Computed values

Formula; System; Theory; Remark; Total energy minus that of the run with ferromagnetic starting moments [meV per Ni atom]
fcc nickel; non-spin-polarized; WC; doubtful: it includes the strain energy of another functional's geometry; 59.47